Simulation summary

We ran r2SCAN on an O atom (bonded to 2 Ga and 1 Zn; 2.87 Å from the defect) at an O vacancy holding one H (charge -1; as H on metal; the missing O was bonded to 1 Ga and 2 Zn; nearest metals Zn at 1.3 Å, Zn at 1.6 Å, Ga at 1.7 Å, In at 3.1 Å and Zn at 3.5 Å) in amorphous InGaZnO4 with a low mass density of 5.24 g cm⁻³ (remark: such values missed their lab check; a learned potential made the glass; metals trap two of the electrons, and in HSE06 such forms are almost never as stable as charge +1) and found that its ¹⁷O quadrupole coupling C_Q (eQV_zz/h) is 5.14 MHz and its asymmetry parameter η of the electric field gradient tensor is 0.79.